{"compound": "tetragonal ZnGaAlS₄ (zinc gallium aluminum sulfide)", "space_group": "I4̄", "system": "at 1 GPa", "method": "optB88-vdW", "average electron effective mass [m0]": 0.27}
{"compound": "InGa4P2As3", "space_group": "Imm2", "system": "-2% uniaxial strain along [010]", "method": "DFT-r2SCAN", "average electron effective mass [m0]": 0.07}
{"compound": "BaSr2CaS4", "space_group": "Cmmm", "system": "-3% biaxial strain in the (001) plane", "method": "DFT-PBEsol", "remark": "doubtful", "average electron effective mass [m0]": 0.40}
{"compound": "trigonal SrV₂O₆ (strontium vanadium oxide)", "space_group": "P3̄1m", "method": "DFT-PBEsol", "remark": "doubtful", "average electron effective mass [m0]": 1.63}
{"compound": "tetragonal Zn₃Mg₂S₄Se", "space_group": "I4̄m2", "method": "DFT-r2SCAN", "average electron effective mass [m0]": 0.22}
{"compound": "3R-LaCuO₂", "system": "+0.8% biaxial strain in the (10-10) plane", "method": "DFT-r2SCAN", "average electron effective mass [m0]": 0.76}
{"compound": "triclinic C₃₀H₃₆Br₂N₂O₄", "space_group": "P1̄", "system": "at 0.5 GPa", "method": "vdW-DF2", "average electron effective mass [m0]": 3.75}
{"compound": "hexagonal Mg₄Nb₂Se₉ (magnesium niobium selenide)", "space_group": "P6₃/m", "method": "TM", "remark": "doubtful", "average electron effective mass [m0]": 0.47}
{"compound": "trigonal NaIrS₂ (sodium iridium sulfide)", "space_group": "P3̄m1", "method": "TM", "average electron effective mass [m0]": 0.39}
{"compound": "triclinic C₇H₅Br₂NO₂", "space_group": "P1̄", "method": "DFT-r2SCAN", "remark": "doubtful", "average electron effective mass [m0]": 5.55}
{"compound": "rhombohedral Mg₇S₅SeTe", "space_group": "R3m", "method": "DFT-r2SCAN", "average electron effective mass [m0]": 0.27}
{"compound": "CsS3Br", "space_group": "R3m", "method": "DFT-PBEsol", "average electron effective mass [m0]": 1.66}
{"compound": "tetragonal PCl₅", "space_group": "P4/nmm", "method": "r²SCAN+D3(BJ)", "average electron effective mass [m0]": 0.58}
{"compound": "trigonal Hf₃Sn₂S₃Se₇", "space_group": "P3m1", "method": "rev-vdW-DF2", "average electron effective mass [m0]": 0.42}
{"compound": "trigonal TeAsBr", "space_group": "P3m1", "method": "SCAN+rVV10", "average electron effective mass [m0]": 0.23}
{"compound": "monoclinic Ge₂H₁₂Al₂N₂", "space_group": "P2₁/c", "method": "DFT (LDA)", "average electron effective mass [m0]": 0.82}